Computed values

With r2SCAN meta-GGA, we obtain for the aluminum rhodium oxide AlRhO$_2$ (No. 194) a site-projected magnetic moment of Rh of 0.27 μB. With r2SCAN+U+rVV10, we obtain for nickelboussingaultite ((NH$_4$)$_2$Ni(SO$_4$)$_2$·6H$_2$O) a site-projected magnetic moment of Ni of 1.73 μB. With r2SCAN meta-GGA, we obtain for intermetallic Zr$_6$Co$_5$Ni (No. 71) a site-projected magnetic moment of Ni of -0.57 μB. With r2SCAN meta-GGA, we obtain for AmSiBO$_5$ (No. 144) a site-projected magnetic moment of Am of 5.45 μB. Calculations on Pd2RuO6 (P42/mnm) with r2SCAN meta-GGA yield a site-projected magnetic moment of Pd of 0.04 μB and a site-projected magnetic moment of Ru of 0.95 μB. Calculations on the scandium titanium germanide Sc$_2$Ti$_3$Ge$_4$ (No. 14) with r2SCAN meta-GGA yield a site-projected magnetic moment of Sc of 0.09 μB. With r2SCAN meta-GGA, we obtain for the strontium molybdenum manganese phosphide SrMoMnP$_2$ (No. 119) a site-projected magnetic moment of Sr of -0.03 μB, a site-projected magnetic moment of Mn of 3.20 μB and a site-projected magnetic moment of P of -0.04 μB. With r2SCAN+rVV10, we obtain for the cerium yttrium telluride CeYTe$_6$ (No. 38) a site-projected magnetic moment of Ce of 0.89 μB. With r2SCAN meta-GGA, we obtain for KBaEuWO6 (F-43m) a site-projected magnetic moment of Eu of 5.91 μB. Calculations on Y3Ag4MnS8 (C2/m) with r2SCAN meta-GGA yield a site-projected magnetic moment of Mn of 3.83 μB. With r2SCAN meta-GGA, we obtain for intermetallic Ni$_2$PtAu (No. 47) a site-projected magnetic moment of Ni of 0.88 μB and a site-projected magnetic moment of Pt of 0.33 μB. Calculations on the barium ruthenium oxide Ba$_3$Ru$_2$O$_9$ (No. 167) with r2SCAN meta-GGA yield a site-projected magnetic moment of Ru of 0.94 μB. With r2SCAN+U, we obtain for the barium indium neptunium bromide BaInNpBr$_6$ (No. 163) a site-projected magnetic moment of Np of 3.77 μB. Calculations on SrYNi10 (Pmmm) with r2SCAN meta-GGA yield a site-projected magnetic moment of Sr of -0.04 μB and a site-projected magnetic moment of Y of -0.08 μB. Calculations on intermetallic Ta$_2$MoCo (No. 123) with r2SCAN meta-GGA yield a site-projected magnetic moment of Mo of -0.10 μB and a site-projected magnetic moment of Co of 1.53 μB. Calculations on the barium yttrium manganese telluride Ba$_2$YMnTe$_5$ (No. 36) with r2SCAN+rVV10 yield a site-projected magnetic moment of Mn of 4.08 μB. With r2SCAN+U, we obtain for RbGaUBr6 (P-31c) a site-projected magnetic moment of U of 1.97 μB. Calculations on TiNiGe2 (P4/nmm) with r2SCAN meta-GGA yield a site-projected magnetic moment of Ti of 0.15 μB and a site-projected magnetic moment of Ni of 0.43 μB. With r2SCAN meta-GGA, we obtain for YMgGe (Pnma) a site-projected magnetic moment of Y of 0.21 μB, a site-projected magnetic moment of Mg of 0.03 μB and a site-projected magnetic moment of Ge of -0.04 μB. Calculations on the potassium sodium osmium fluoride KNaOsF$_6$ (No. 149) with r2SCAN meta-GGA yield a site-projected magnetic moment of Os of 1.01 μB. With r2SCAN meta-GGA, we obtain for the strontium titanium ruthenium oxide Sr$_2$TiRuO$_6$ (No. 225) a site-projected magnetic moment of Ti of -0.08 μB, a site-projected magnetic moment of Ru of 1.12 μB and a site-projected magnetic moment of O of 0.10 μB. With r2SCAN+U, we obtain for Li$_4$Ni$_3$FeP$_4$O$_{16}$ (No. 6) a site-projected magnetic moment of Fe of 3.45 μB. Calculations on the copper magnesium zinc oxide CuMg$_{30}$ZnO$_{32}$ (No. 47) with r2SCAN+U yield a site-projected magnetic moment of Cu of 0.72 μB. With r2SCAN meta-GGA, we obtain for intermetallic CoNi$_2$ (No. 15) a site-projected magnetic moment of Co of 2.03 μB. Calculations on intermetallic Sc$_4$Co$_3$Ga (No. 123) with r2SCAN meta-GGA yield a site-projected magnetic moment of Sc of -0.25 μB. With r2SCAN+rVV10, we obtain for Cs2KGdCl6 (Fm-3m) a site-projected magnetic moment of Gd of 6.94 μB. Calculations on CrMnLaCaO$_6$ (No. 7) with r2SCAN+U yield a site-projected magnetic moment of Mn of 2.51 μB and a site-projected magnetic moment of Cr of -2.36 μB. With r2SCAN meta-GGA, we obtain for LiMgZnF6 (P42nm) a site-projected magnetic moment of Zn of 0.27 μB. Calculations on PuZnCsTe3 (Cmcm, no. 63) with r2SCAN+rVV10 yield a site-projected magnetic moment of Pu of 4.97 μB. Calculations on C$_{17}$H$_{11}$CoN$_3$O$_4$ (No. 7) with r2SCAN+rVV10 yield a site-projected magnetic moment of Co of 2.53 μB. With r2SCAN+rVV10, we obtain for the cesium copper americium sulfide CsCuAm$_2$S$_4$ (No. 63) a site-projected magnetic moment of Cu of -0.16 μB and a site-projected magnetic moment of Am of 5.94 μB. Calculations on intermetallic La$_4$CoSn (No. 12) with r2SCAN meta-GGA yield a site-projected magnetic moment of Co of 0.03 μB.